Relaxed structures from a DFT study of a Si vacancy near the interface of pseudomorphic Si0.5Ge0.5 on Si(001)

They can include metastable forms and reference structures, such as a clean host or a free molecule. Learned potentials proposed many of the starting structures, and made any amorphous part.

A periodic cell (Ge120Si359), relaxed in HSE06:
479
Lattice="12.174 12.174 0 -12.174 12.174 0 0 0 33.1968" pbc="T T T"
Si -0.583 1.817 0.658
Ge -1.83 5.465 0.653
Ge 1.828 6.656 0.682
Si -6.712 7.971 0.681
Si 5.462 7.971 0.671
Ge -3.058 9.163 0.698
Ge 9.111 9.165 0.69
Ge 0.631 10.307 0.685
Si -7.911 11.578 0.712
Si 4.271 11.574 0.713
Ge -4.269 12.773 0.686
Ge 7.91 12.77 0.679
Si -0.583 13.991 0.668
Si -9.127 15.208 0.7
Si 3.049 15.193 0.721
Si -5.505 16.449 0.655
Si 6.678 16.435 0.661
Ge -1.839 17.652 0.657
Ge 1.826 18.847 0.705
Ge 0.623 22.486 0.687
Ge -6.1 6.11 2.041
Ge 6.071 6.117 2.041
Ge 0.024 0.023 2.101
Ge -1.177 3.624 2.089
Si 2.412 4.815 2.095
Ge -2.387 7.313 2.12
Si 1.226 8.485 2.102
Si -7.283 9.77 2.087
Si 4.893 9.765 2.084
Si -3.698 10.963 2.122
Si 8.477 10.963 2.118
Ge 0.026 12.191 2.103
Si -8.521 13.393 2.091
Si 3.653 13.379 2.103
Ge -4.929 14.635 2.098
Ge 7.25 14.625 2.102
Ge -1.18 15.805 2.088
Si 2.412 16.989 2.099
Ge -2.392 19.497 2.124
Si 1.225 20.673 2.116
Si 0.627 4.258 3.51
Ge 4.226 5.477 3.488
Ge -4.277 6.73 3.52
Si -0.535 7.876 3.508
Ge 3.053 9.146 3.494
Ge -9.119 9.155 3.501
Si -5.496 10.367 3.506
Si 6.678 10.365 3.504
Ge -1.857 11.557 3.504
Ge 10.316 11.558 3.502
Si -10.308 12.796 3.5
Si 1.864 12.788 3.507
Si -6.734 13.968 3.507
Si 5.442 13.964 3.512
Ge -3.05 15.22 3.515
Ge 9.127 15.216 3.517
Si 0.626 16.433 3.512
Ge 4.227 17.65 3.49
Ge -4.28 18.908 3.522
Si -0.538 20.055 3.513
Ge 1.223 2.43 4.937
Si 0.024 6.064 4.88
Si 3.644 7.306 4.893
Si -4.891 8.566 4.89
Si 7.281 8.568 4.892
Ge -1.181 9.698 4.9
Si -9.706 11.013 4.896
Si 2.464 11.003 4.896
Si -6.097 12.176 4.893
Si 6.077 12.172 4.895
Ge 1.221 14.602 4.938
Ge -7.315 15.795 4.937
Ge 4.858 15.792 4.938
Si 0.025 18.24 4.882
Si 3.646 19.482 4.894
Ge -1.181 21.877 4.903
Ge -3.68 4.874 4.962
Ge -2.453 13.388 4.988
Ge 9.722 13.386 4.991
Ge -3.68 17.051 4.962
Ge -1.78 5.478 6.345
Ge 1.842 6.661 6.309
Ge -6.702 7.905 6.287
Ge 5.47 7.905 6.287
Ge -3.055 9.09 6.32
Ge 0.644 10.422 6.332
Si -7.909 11.602 6.273
Si 4.262 11.597 6.272
Si -4.331 12.793 6.326
Si 7.843 12.792 6.326
Ge -1.779 17.653 6.345
Ge 1.844 18.837 6.31
Ge -3.054 21.266 6.32
Ge 0.647 22.601 6.331
Si -0.598 1.817 6.375
Si 3.035 3.059 6.364
Si -0.6 13.991 6.375
Si 3.033 15.23 6.365
Si -5.492 16.394 6.352
Si 6.682 16.392 6.352
Si -1.182 3.627 7.726
Si 2.463 4.851 7.748
Ge 1.201 8.524 7.737
Ge -7.323 9.783 7.698
Ge 4.848 9.78 7.7
Ge -3.625 10.99 7.722
Ge 8.549 10.991 7.723
Ge -8.518 13.393 7.745
Ge 3.653 13.388 7.745
Si -4.915 14.59 7.717
Si 7.257 14.588 7.716
Si -1.182 15.802 7.726
Si 2.463 17.025 7.748
Ge 1.204 20.704 7.737
Si 0.009 0.044 7.787
Si -2.456 7.279 7.758
Si 0.006 12.215 7.786
Ge -6.094 18.226 7.753
Ge 6.08 18.226 7.753
Si -2.455 19.455 7.758
Si -4.254 6.694 9.126
Si -1.793 11.549 9.145
Si 10.381 11.55 9.142
Si 5.481 14.04 9.149
Ge -3.046 15.19 9.079
Ge 9.126 15.189 9.077
Si -4.253 18.87 9.125
Ge 0.63 4.239 9.162
Si 4.243 5.444 9.155
Ge -0.649 7.903 9.185
Ge -9.138 9.158 9.185
Ge 3.032 9.153 9.184
Ge -5.476 10.373 9.154
Ge 6.698 10.371 9.152
Si -10.354 12.799 9.166
Si 1.816 12.794 9.168
Si -6.691 14.044 9.151
Ge 0.63 16.413 9.162
Si 4.244 17.617 9.156
Ge -0.647 20.08 9.184
Ge -3.66 4.869 10.52
Si -9.771 11.007 10.545
Si 2.398 10.997 10.545
Si -7.344 15.817 10.543
Si 4.831 15.815 10.541
Ge -3.659 17.046 10.521
Si 1.268 2.418 10.582
Si 0.038 6.077 10.569
Ge 3.659 7.263 10.589
Ge -4.862 8.498 10.57
Ge 7.314 8.5 10.568
Si -1.261 9.754 10.559
Ge -6.066 12.243 10.584
Ge 6.107 12.239 10.582
Ge -2.435 13.358 10.557
Ge 9.737 13.357 10.555
Si 1.267 14.59 10.58
Si 0.037 18.253 10.568
Ge 3.661 19.439 10.588
Si -1.26 21.931 10.557
Ge 0.585 22.543 11.944
Ge -0.571 1.805 11.978
Si 3.052 3.053 11.973
Ge -1.802 5.489 11.952
Si 1.822 6.634 11.981
Si -6.683 7.885 11.98
Si 5.492 7.885 11.976
Si -3.05 9.185 11.966
Si 9.124 9.19 11.965
Ge 0.583 10.358 11.951
Ge -7.959 11.615 11.967
Ge 4.213 11.605 11.96
Si -4.237 12.799 12.019
Si 7.936 12.794 12.018
Ge -0.569 13.98 11.982
Si 3.052 15.224 11.969
Ge -5.508 16.4 11.961
Ge 6.666 16.393 11.962
Ge -1.802 17.67 11.953
Si 1.822 18.811 11.977
Ge 1.216 20.661 13.349
Ge -1.215 3.652 13.422
Si 2.435 4.849 13.383
Ge 6.058 6.081 13.424
Ge -2.482 7.338 13.372
Ge 1.215 8.474 13.363
Ge -7.29 9.732 13.351
Ge 4.887 9.728 13.351
Si -3.613 10.983 13.363
Si 8.561 10.983 13.368
Si -0.014 12.15 13.401
Si -8.525 13.446 13.377
Si 3.649 13.434 13.365
Si -4.841 14.604 13.387
Si 7.335 14.595 13.388
Ge -1.215 15.832 13.421
Si 2.435 17.022 13.376
Ge 6.058 18.249 13.424
Ge -2.484 19.521 13.373
Si -0.017 24.328 13.4
Si 0.635 4.269 14.78
Si 4.215 5.458 14.814
Si -4.262 6.656 14.803
Ge -0.639 7.929 14.83
Ge 3.067 9.073 14.812
Ge -5.438 10.384 14.779
Ge 6.736 10.38 14.784
Si -1.819 11.556 14.768
Si 10.355 11.559 14.773
Ge -10.349 12.794 14.764
Ge 1.832 12.787 14.761
Ge -6.687 14.026 14.802
Ge 5.485 14.002 14.79
Si -3.078 15.247 14.792
Si 9.1 15.233 14.794
Si 0.637 16.453 14.776
Si 4.214 17.622 14.81
Si -4.267 18.845 14.806
Ge -0.635 20.129 14.817
Ge 3.059 21.254 14.809
Ge 1.217 2.467 16.221
Si -3.66 4.854 16.186
Ge -0.004 6.044 16.233
Si 3.658 7.249 16.225
Ge -4.852 8.493 16.196
Ge 7.316 8.499 16.215
Si -1.231 9.783 16.2
Ge 2.453 10.948 16.225
Ge -9.741 10.953 16.225
Si -6.091 12.185 16.207
Si 6.089 12.177 16.216
Ge -2.457 13.395 16.164
Ge 9.723 13.39 16.182
Ge 1.221 14.641 16.205
Si 4.869 15.84 16.194
Si -7.295 15.872 16.215
Si -3.659 17.05 16.186
Ge 0.006 18.251 16.21
Si 3.654 19.423 16.209
Si -1.237 21.965 16.209
Si -0.625 1.824 17.611
Si -1.87 5.413 17.614
Si 1.843 6.69 17.603
Si -6.709 7.886 17.569
Si 5.459 7.9 17.601
Si -3.016 9.135 17.584
Si 9.152 9.151 17.601
Si 0.579 10.354 17.583
Si -7.884 11.572 17.588
Si 4.302 11.565 17.608
Si -4.288 12.783 17.579
Si 7.891 12.768 17.595
Si -0.63 14.014 17.579
Si -9.09 15.238 17.591
Si 3.083 15.226 17.587
Si 6.697 16.43 17.561
Si -5.467 16.488 17.589
Si -1.86 17.646 17.583
Si 1.845 18.876 17.598
Si 0.567 22.534 17.603
Si -2.429 7.288 18.931
Si 1.209 8.524 18.934
Si -7.291 9.725 18.92
Si -3.658 10.958 18.932
Si -0.022 12.188 18.926
Si -8.507 13.4 18.938
Si 3.663 13.391 18.949
Si -4.876 14.63 18.924
Si 7.295 14.6 18.947
Si -1.236 15.832 18.939
Si 2.446 17.043 18.941
Si 6.093 18.248 18.931
Si 1.213 20.706 18.944
Si -1.267 3.592 19.015
Si 2.446 4.869 18.961
Si 6.124 6.138 19.006
Si 4.887 9.731 18.969
Si 8.516 10.958 18.969
Si 12.148 12.181 18.976
Si -2.425 19.492 18.953
Si 0.601 4.246 20.303
Si 4.274 5.491 20.317
Si -4.255 6.676 20.29
Si -0.609 7.899 20.295
Si -9.113 9.13 20.276
Si 3.033 9.141 20.293
Si -5.473 10.332 20.291
Si -1.84 11.577 20.293
Si -10.341 12.785 20.29
Si 1.805 12.796 20.273
Si -6.689 14.012 20.299
Si 5.478 14.007 20.318
Si -3.059 15.239 20.298
Si 0.607 16.434 20.281
Si 4.268 17.651 20.295
Si -0.601 20.078 20.314
Si 6.709 10.353 20.355
Si 10.326 11.556 20.357
Si 9.078 15.106 20.41
Si -4.218 18.982 20.4
Si -4.867 8.503 21.649
Si -1.239 9.734 21.639
Si -9.683 10.96 21.625
Si 2.374 10.965 21.625
Si -6.067 12.175 21.64
Si 1.206 14.615 21.643
Si 3.661 19.479 21.643
Si 1.188 2.414 21.659
Si -3.657 4.845 21.663
Si 0.01 6.08 21.658
Si 3.68 7.331 21.659
Si 6.042 12.17 21.692
Si -2.444 13.408 21.651
Si -7.309 15.83 21.665
Si 4.86 15.831 21.658
Si -3.651 17.075 21.663
Si 0.015 18.253 21.651
Si -1.175 21.914 21.69
Si 7.433 8.682 21.855
Si 9.604 13.227 21.858
Si -0.644 1.776 23.024
Si 3.025 3.037 23.008
Si -1.822 5.461 23.01
Si 1.844 6.705 23.008
Si -6.69 7.9 23.006
Si 5.51 7.966 23.025
Si -3.05 9.12 23.008
Si 0.574 10.352 23
Si -7.883 11.567 23.001
Si 4.175 11.58 22.975
Si -4.257 12.787 23.01
Si -0.619 14.016 23.005
Si 3.028 15.225 23.003
Si 6.686 16.417 23.01
Si -5.48 16.454 23.015
Si -1.814 17.672 23.004
Si 1.841 18.865 23.003
Si 0.69 22.513 22.974
Si 9.334 9.382 23.322
Si 7.705 12.523 23.327
Si 4.852 9.801 24.337
Si 0.014 24.29 24.339
Si -1.229 3.625 24.363
Si 2.435 4.871 24.363
Si 6.097 6.117 24.365
Si -2.43 7.293 24.362
Si 1.218 8.534 24.354
Si -7.289 9.733 24.358
Si -3.653 10.954 24.362
Si -0.02 12.183 24.36
Si -8.526 13.383 24.355
Si 3.624 13.404 24.361
Si -4.873 14.618 24.362
Si 7.25 14.582 24.385
Si -1.22 15.843 24.369
Si 2.435 17.045 24.366
Si 6.088 18.247 24.371
Si -2.378 19.503 24.385
Si 1.241 20.687 24.36
Si 6.773 10.663 25.397
Si 10.269 11.253 25.405
Si 0.601 4.256 25.711
Si 4.267 5.487 25.712
Si -4.251 6.669 25.721
Si -0.606 7.917 25.718
Si -9.115 9.132 25.716
Si 3.044 9.154 25.712
Si -5.471 10.337 25.722
Si -1.838 11.575 25.724
Si -10.351 12.766 25.714
Si 1.806 12.787 25.717
Si -6.7 13.999 25.714
Si 5.418 14.06 25.744
Si -3.051 15.241 25.721
Si 9.113 15.157 25.7
Si 0.615 16.423 25.725
Si 4.253 17.668 25.725
Si -4.241 18.928 25.7
Si -0.55 20.031 25.748
Si 7.356 8.723 26.869
Si 9.688 13.191 26.876
Si 6.059 12.211 27.026
Si -1.194 21.879 27.033
Si 1.205 2.42 27.056
Si -3.647 4.826 27.069
Si 0.003 6.087 27.071
Si 3.661 7.325 27.052
Si -4.863 8.503 27.075
Si -1.225 9.743 27.077
Si -9.723 10.956 27.068
Si 2.418 10.964 27.068
Si -6.084 12.171 27.07
Si -2.443 13.408 27.08
Si 1.213 14.606 27.084
Si -7.307 15.828 27.068
Si 4.84 15.865 27.104
Si -3.658 17.08 27.069
Si 0.03 18.225 27.107
Si 3.652 19.487 27.08
Si -0.662 1.73 28.315
Si 5.533 8.007 28.306
Si 3.035 3.04 28.419
Si -1.826 5.459 28.422
Si 1.836 6.708 28.422
Si -6.692 7.903 28.432
Si -3.048 9.126 28.437
Si 9.126 9.155 28.373
Si 0.602 10.355 28.431
Si -7.906 11.565 28.43
Si 4.252 11.569 28.404
Si -4.268 12.789 28.433
Si 7.907 12.761 28.37
Si -0.613 14.005 28.439
Si -5.479 16.448 28.423
Si 6.697 16.428 28.438
Si -1.828 17.653 28.437
Si 0.618 22.525 28.404
Si 3.029 15.229 28.451
Si 1.842 18.867 28.454
Si -1.232 3.585 29.72
Si 6.097 6.149 29.714
Si 4.877 9.747 29.747
Si 2.44 4.875 29.773
Si -2.442 7.289 29.785
Si 1.218 8.531 29.783
Si -7.303 9.732 29.78
Si -3.656 10.962 29.792
Si 8.518 10.962 29.76
Si 0.008 12.18 29.794
Si -8.524 13.394 29.782
Si 3.656 13.392 29.779
Si -4.878 14.616 29.792
Si 7.313 14.583 29.764
Si -1.22 15.828 29.8
Si 2.44 17.049 29.817
Si 6.085 18.252 29.795
Si -2.46 19.496 29.756
Si 1.212 20.706 29.78
Si 0.003 24.341 29.761
Si 0.605 4.22 31.097
Si 4.276 5.514 31.111
Si -0.613 7.91 31.128
Si -9.128 9.133 31.141
Si 3.059 9.136 31.127
Si -5.49 10.351 31.144
Si 6.689 10.352 31.122
Si -1.82 11.571 31.141
Si 10.349 11.572 31.118
Si -10.345 12.778 31.141
Si 5.479 13.993 31.14
Si 9.133 15.199 31.125
Si -4.279 18.882 31.125
Si -0.629 20.102 31.117
Si -4.272 6.694 31.152
Si 1.842 12.781 31.155
Si -6.71 14.011 31.151
Si -3.048 15.212 31.15
Si 0.612 16.433 31.157
Si 4.268 17.649 31.172
Si -0.002 6.063 32.444
Si 1.236 2.431 32.505
Si -3.685 4.843 32.481
Si 3.671 7.323 32.494
Si -4.895 8.524 32.503
Si 7.275 8.528 32.488
Si -1.219 9.74 32.483
Si -9.705 10.959 32.508
Si 2.481 10.957 32.508
Si -6.12 12.171 32.5
Si 6.06 12.16 32.494
Si -2.409 13.394 32.51
Si 9.769 13.391 32.495
Si 1.239 14.608 32.522
Si -7.323 15.848 32.498
Si 4.857 15.81 32.523
Si -3.696 17.039 32.481
Si -0.007 18.276 32.469
Si 3.667 19.494 32.511
Si -1.225 21.925 32.477

A periodic cell (Ge120Si359, charge -1, net moment 1 μB), relaxed in HSE06:
479
Lattice="12.174 12.174 0 -12.174 12.174 0 0 0 33.1968" pbc="T T T"
Si -0.577 1.827 0.661
Ge -1.824 5.477 0.656
Ge 1.842 6.676 0.694
Si -6.706 7.977 0.684
Si 5.47 7.981 0.671
Ge -3.052 9.172 0.698
Ge 9.117 9.174 0.689
Ge 0.64 10.317 0.684
Si -7.903 11.585 0.716
Si 4.276 11.582 0.713
Ge -4.262 12.78 0.684
Ge 7.914 12.778 0.678
Si -0.577 13.999 0.664
Si -9.117 15.219 0.703
Si 3.048 15.202 0.722
Si 6.677 16.446 0.662
Si -5.498 16.458 0.653
Ge -1.835 17.66 0.655
Ge 1.828 18.854 0.704
Ge 0.628 22.493 0.687
Ge -6.098 6.117 2.045
Ge 6.075 6.124 2.04
Ge 0.028 0.03 2.101
Ge -1.174 3.633 2.09
Si 2.418 4.825 2.097
Ge -2.383 7.323 2.123
Si 1.234 8.5 2.11
Si -7.278 9.776 2.089
Si 4.897 9.773 2.085
Si -3.693 10.971 2.121
Si 8.48 10.97 2.118
Ge 0.031 12.199 2.101
Si -8.515 13.401 2.092
Si 3.655 13.387 2.102
Ge -4.925 14.642 2.095
Ge 7.251 14.632 2.101
Ge -1.177 15.812 2.086
Si 2.411 16.997 2.1
Ge -2.389 19.503 2.123
Si 1.227 20.68 2.116
Ge -3.045 3.047 3.516
Si 0.631 4.264 3.51
Ge 4.232 5.483 3.49
Ge -4.273 6.735 3.522
Si -0.53 7.883 3.51
Ge -9.116 9.159 3.501
Ge 3.061 9.156 3.499
Si -5.491 10.371 3.506
Si 6.683 10.371 3.504
Ge -1.853 11.562 3.502
Ge 10.32 11.563 3.501
Si -10.304 12.802 3.5
Si 1.867 12.794 3.508
Si -6.729 13.974 3.508
Si 5.444 13.969 3.511
Ge -3.046 15.224 3.513
Si 0.627 16.438 3.512
Ge 4.228 17.655 3.491
Ge -4.276 18.913 3.521
Si -0.536 20.059 3.513
Ge 1.225 2.434 4.937
Si 0.027 6.068 4.881
Si 3.647 7.311 4.895
Si -4.889 8.57 4.891
Si 7.283 8.571 4.892
Ge -1.179 9.703 4.901
Si -9.705 11.017 4.895
Si 2.468 11.01 4.899
Si -6.094 12.18 4.893
Si 6.079 12.176 4.895
Ge 1.222 14.606 4.938
Ge -7.313 15.799 4.938
Ge 4.859 15.796 4.938
Si 0.025 18.243 4.882
Si 3.646 19.486 4.894
Ge -1.18 21.88 4.902
Ge -3.678 4.877 4.962
Ge -2.451 13.392 4.987
Ge 9.723 13.39 4.989
Ge -3.679 17.054 4.961
Ge -1.777 5.48 6.345
Ge 1.845 6.663 6.31
Ge -6.701 7.906 6.287
Ge 5.473 7.907 6.289
Ge -3.052 9.092 6.32
Ge 0.646 10.424 6.333
Si -7.907 11.604 6.273
Si 4.265 11.6 6.274
Si -4.328 12.795 6.326
Si 7.845 12.793 6.326
Ge -1.778 17.654 6.345
Ge 1.845 18.837 6.31
Ge -3.053 21.267 6.32
Ge 0.648 22.602 6.33
Si -0.597 1.819 6.373
Si 3.037 3.06 6.363
Si -0.599 13.992 6.375
Si 3.035 15.232 6.365
Si -5.489 16.395 6.353
Si 6.683 16.394 6.352
Si -1.182 3.627 7.725
Si 2.463 4.851 7.748
Ge 1.2 8.525 7.737
Ge -7.324 9.782 7.698
Ge 4.849 9.78 7.701
Ge -3.625 10.99 7.722
Ge 8.548 10.991 7.723
Ge -8.518 13.392 7.745
Ge 3.654 13.389 7.747
Si -4.915 14.59 7.717
Si 7.257 14.589 7.716
Si -1.182 15.801 7.726
Si 2.463 17.025 7.748
Ge 1.203 20.702 7.735
Si 0.007 0.044 7.786
Si -2.456 7.279 7.758
Si 0.006 12.216 7.787
Ge -6.094 18.226 7.754
Ge 6.08 18.226 7.753
Si -2.455 19.454 7.758
Si -4.254 6.692 9.126
Si -1.794 11.547 9.144
Si 10.381 11.548 9.142
Si -6.692 14.041 9.15
Si 5.482 14.039 9.149
Ge -3.046 15.188 9.079
Ge 9.127 15.187 9.077
Si -4.253 18.867 9.126
Ge 0.629 4.237 9.161
Si 4.243 5.441 9.156
Ge -0.65 7.901 9.186
Ge -9.139 9.154 9.183
Ge 3.032 9.151 9.184
Ge -5.476 10.37 9.154
Ge 6.698 10.37 9.153
Si -10.356 12.796 9.165
Si 1.816 12.792 9.168
Ge 0.63 16.411 9.162
Si 4.244 17.615 9.155
Ge -0.648 20.078 9.184
Ge -3.661 4.866 10.52
Si -9.775 11.001 10.541
Si 2.396 10.994 10.546
Si -7.346 15.813 10.542
Si 4.831 15.812 10.541
Ge -3.66 17.043 10.522
Si 1.265 2.414 10.58
Si 0.034 6.073 10.569
Ge 3.656 7.26 10.589
Ge -4.864 8.495 10.57
Ge 7.312 8.496 10.569
Si -1.263 9.75 10.56
Ge -6.07 12.238 10.582
Ge 6.105 12.236 10.583
Ge -2.438 13.354 10.556
Ge 9.735 13.354 10.555
Si 1.266 14.587 10.58
Si 0.036 18.25 10.569
Ge 3.659 19.435 10.588
Si -1.262 21.928 10.557
Ge 0.582 22.536 11.944
Ge -0.573 1.8 11.979
Ge -1.804 5.484 11.954
Si 1.818 6.627 11.98
Si -6.685 7.878 11.981
Si 5.489 7.88 11.977
Si -3.052 9.179 11.967
Si 9.123 9.184 11.965
Ge 0.58 10.352 11.951
Ge -7.964 11.604 11.962
Ge 4.211 11.6 11.96
Si -4.24 12.791 12.017
Si 7.935 12.788 12.018
Ge -0.571 13.974 11.98
Si -9.125 15.22 11.97
Si 3.052 15.218 11.968
Ge -5.511 16.393 11.96
Ge 6.666 16.387 11.962
Ge -1.802 17.664 11.954
Si 1.822 18.805 11.978
Ge -1.22 3.645 13.423
Si 2.428 4.84 13.381
Ge 6.053 6.073 13.423
Ge -2.487 7.332 13.376
Ge 1.208 8.467 13.362
Ge -7.295 9.724 13.351
Ge 4.883 9.722 13.351
Si -3.618 10.976 13.363
Si 8.557 10.977 13.368
Si -0.019 12.144 13.399
Si -8.534 13.432 13.369
Si 3.646 13.429 13.364
Si -4.845 14.594 13.384
Si 7.332 14.589 13.389
Ge -1.215 15.824 13.42
Si 2.436 17.015 13.376
Ge 6.057 18.241 13.425
Ge -2.486 19.514 13.374
Ge 1.213 20.654 13.35
Si -0.022 24.321 13.4
Si 0.63 4.259 14.782
Si 4.208 5.445 14.808
Si -4.266 6.647 14.809
Ge -0.644 7.919 14.833
Ge 3.06 9.065 14.809
Ge -5.442 10.373 14.78
Ge 6.732 10.371 14.784
Si -1.823 11.547 14.767
Si 10.351 11.551 14.774
Ge -10.355 12.784 14.764
Ge 1.827 12.781 14.757
Ge -6.696 14.005 14.79
Ge 5.482 13.995 14.791
Si -3.081 15.235 14.786
Si 9.096 15.224 14.797
Si 0.639 16.442 14.775
Si 4.215 17.612 14.811
Si -4.271 18.835 14.803
Ge -0.637 20.12 14.819
Ge 3.056 21.245 14.811
Ge 1.206 2.455 16.223
Si -3.665 4.844 16.192
Ge -0.012 6.031 16.237
Si 3.648 7.237 16.217
Ge -4.86 8.484 16.202
Ge 7.311 8.487 16.213
Si -1.238 9.774 16.201
Ge -9.748 10.944 16.227
Ge 2.443 10.941 16.22
Si -6.098 12.172 16.207
Si 6.084 12.168 16.216
Ge -2.46 13.385 16.164
Ge 9.716 13.379 16.185
Ge 1.222 14.632 16.208
Si -7.312 15.844 16.197
Si 4.869 15.831 16.198
Si -3.663 17.034 16.178
Ge 0.008 18.238 16.207
Si 3.654 19.412 16.208
Si -1.241 21.956 16.21
Si -0.634 1.81 17.616
Si -1.876 5.397 17.622
Si 1.836 6.679 17.602
Si -6.718 7.878 17.579
Si 5.449 7.884 17.589
Si -3.022 9.123 17.587
Si 0.573 10.344 17.581
Si -7.892 11.562 17.591
Si 4.292 11.555 17.6
Si -4.293 12.768 17.576
Si 7.885 12.756 17.598
Si -0.632 14.003 17.578
Si -9.1 15.223 17.59
Si 3.085 15.213 17.593
Si -5.484 16.449 17.558
Si 6.695 16.417 17.57
Si -1.861 17.63 17.573
Si 1.847 18.863 17.596
Si -3.027 21.312 17.599
Si 0.561 22.523 17.607
Si -2.435 7.276 18.935
Si 1.202 8.514 18.932
Si -7.306 9.718 18.931
Si -3.664 10.945 18.934
Si -0.023 12.178 18.927
Si -8.52 13.387 18.943
Si -4.883 14.612 18.919
Si -1.238 15.82 18.937
Si 2.447 17.031 18.945
Si 6.088 18.238 18.937
Si -2.429 19.47 18.938
Si 1.208 20.688 18.939
Si -1.279 3.573 19.027
Si 2.433 4.853 18.96
Si 4.875 9.72 18.953
Si 8.506 10.944 18.97
Si 12.135 12.167 18.984
Si 3.669 13.378 18.955
Si 7.295 14.586 18.958
Si -6.077 18.261 18.957
Si 0.591 4.233 20.307
Si 4.262 5.474 20.307
Si -4.259 6.663 20.297
Si -0.614 7.889 20.296
Si 3.027 9.13 20.288
Si -5.481 10.323 20.295
Si 6.692 10.323 20.338
Si -1.842 11.565 20.292
Si -10.354 12.775 20.298
Si 1.806 12.786 20.273
Si -6.697 14.001 20.298
Si 5.487 13.979 20.334
Si -3.063 15.219 20.292
Si 0.605 16.426 20.282
Si 4.267 17.639 20.305
Si -4.254 18.908 20.324
Si -0.607 20.07 20.304
Si 3.041 21.301 20.29
Si 10.316 11.532 20.365
Si 9.074 15.076 20.433
Si -1.239 9.726 21.64
Si 2.378 10.956 21.624
Si -6.084 12.165 21.644
Si -2.447 13.393 21.649
Si 1.208 14.606 21.642
Si -3.654 17.054 21.647
Si 0.007 18.245 21.645
Si 3.653 19.472 21.648
Si 1.178 2.405 21.669
Si -3.66 4.83 21.67
Si 0.001 6.07 21.66
Si 3.665 7.314 21.651
Si -4.872 8.495 21.654
Si 7.394 8.568 21.74
Si -9.733 10.95 21.651
Si 6.066 12.14 21.71
Si -7.314 15.821 21.663
Si 4.868 15.815 21.666
Si -1.234 21.87 21.691
Si 9.6 13.191 21.89
Si -0.647 1.768 23.044
Si 3.022 3.031 23.01
Si -1.828 5.456 23.016
Si 1.835 6.696 23.004
Si -6.695 7.894 23.012
Si 5.499 7.948 22.996
Si -3.052 9.118 23.009
Si 0.578 10.344 22.998
Si -7.907 11.562 23.004
Si 4.181 11.571 22.972
Si -4.266 12.783 23.009
Si -0.618 14.003 23.003
Si 3.028 15.221 23.006
Si -5.482 16.449 23.009
Si 6.694 16.395 23.028
Si -1.821 17.658 23
Si 1.827 18.869 23.005
Si 0.614 22.519 22.999
Si 9.166 9.304 23.184
Si 7.722 12.449 23.39
Si 4.892 9.8 24.324
Si -2.407 19.513 24.323
Si -1.231 3.627 24.374
Si 2.434 4.869 24.364
Si 6.095 6.117 24.355
Si -2.427 7.295 24.365
Si 1.232 8.533 24.353
Si -7.298 9.732 24.361
Si -3.655 10.954 24.363
Si -0.013 12.177 24.358
Si -8.521 13.387 24.364
Si 3.635 13.401 24.36
Si -4.868 14.62 24.36
Si 7.273 14.554 24.399
Si -1.216 15.834 24.358
Si 2.433 17.049 24.364
Si 6.092 18.24 24.374
Si 1.221 20.697 24.36
Si -0.014 24.307 24.398
Si 6.848 10.697 25.334
Si 10.23 11.437 25.544
Si 0.603 4.261 25.717
Si 4.27 5.491 25.707
Si -4.252 6.683 25.726
Si -0.597 7.923 25.717
Si -9.129 9.14 25.715
Si 3.072 9.161 25.697
Si -5.477 10.345 25.721
Si -1.835 11.577 25.722
Si -10.347 12.779 25.718
Si 1.812 12.795 25.714
Si -6.693 14.007 25.714
Si 5.428 14.062 25.748
Si -3.045 15.245 25.716
Si 9.119 15.177 25.73
Si 0.607 16.443 25.721
Si 4.251 17.672 25.726
Si -4.235 18.934 25.679
Si -0.601 20.085 25.722
Si 7.384 8.748 26.837
Si 3.675 7.335 27.048
Si 6.098 12.21 27.007
Si 9.753 13.292 26.992
Si -1.196 21.95 27.031
Si 1.219 2.435 27.071
Si -3.643 4.85 27.078
Si 0.011 6.097 27.074
Si -4.865 8.517 27.077
Si -1.217 9.75 27.076
Si -9.725 10.968 27.074
Si 2.438 10.97 27.06
Si -6.082 12.18 27.071
Si -2.439 13.414 27.077
Si 1.215 14.621 27.077
Si -7.298 15.839 27.068
Si 4.845 15.87 27.103
Si -3.654 17.093 27.058
Si 0.008 18.27 27.079
Si 3.648 19.496 27.077
Si 5.557 8.027 28.284
Si -0.625 1.803 28.392
Si 3.048 3.056 28.424
Si -1.818 5.479 28.432
Si 1.849 6.72 28.42
Si -6.695 7.913 28.431
Si -3.044 9.138 28.436
Si 9.139 9.176 28.366
Si 0.617 10.364 28.423
Si -7.904 11.574 28.432
Si 4.282 11.58 28.389
Si -4.264 12.798 28.432
Si 7.919 12.793 28.388
Si -0.608 14.015 28.434
Si 3.031 15.238 28.447
Si 6.699 16.44 28.442
Si -5.469 16.461 28.418
Si -1.826 17.669 28.427
Si 1.829 18.883 28.441
Si 0.619 22.535 28.414
Si 6.11 6.168 29.703
Si 4.89 9.755 29.738
Si -2.455 19.513 29.749
Si -1.207 3.637 29.769
Si 2.452 4.891 29.777
Si -6.089 6.09 29.795
Si -2.438 7.306 29.789
Si 1.227 8.542 29.781
Si -7.299 9.743 29.782
Si -3.651 10.973 29.792
Si 8.523 10.977 29.76
Si -12.156 12.184 29.776
Si 0.018 12.189 29.787
Si -8.518 13.404 29.785
Si 3.668 13.399 29.769
Si -4.873 14.628 29.788
Si 7.313 14.6 29.78
Si -1.216 15.842 29.791
Si 2.436 17.063 29.805
Si 1.222 20.72 29.784
Si -3.035 3.043 31.136
Si 0.627 4.258 31.128
Si 4.291 5.53 31.107
Si -0.605 7.926 31.131
Si -9.121 9.141 31.147
Si 3.071 9.147 31.12
Si -5.484 10.36 31.144
Si 6.696 10.363 31.12
Si -1.812 11.582 31.137
Si 10.356 11.584 31.121
Si 1.852 12.789 31.148
Si -6.703 14.021 31.15
Si 5.478 14.008 31.146
Si -3.042 15.223 31.145
Si -4.27 18.895 31.12
Si -0.623 20.112 31.114
Si -4.269 6.705 31.152
Si -10.334 12.789 31.153
Si 0.615 16.442 31.152
Si 4.265 17.661 31.167
Si 1.245 2.446 32.513
Si -3.683 4.858 32.489
Si 0.011 6.092 32.464
Si 3.68 7.336 32.493
Si -4.891 8.534 32.504
Si 7.281 8.539 32.486
Si -1.212 9.753 32.483
Si -9.696 10.968 32.514
Si 2.489 10.965 32.504
Si -6.115 12.18 32.5
Si 6.063 12.17 32.493
Si -2.403 13.405 32.505
Si 9.774 13.402 32.498
Si 1.244 14.616 32.516
Si 4.853 15.824 32.524
Si -7.315 15.861 32.495
Si -3.691 17.05 32.476
Si -0.004 18.286 32.466
Si 3.673 19.503 32.514
Si -1.22 21.935 32.476
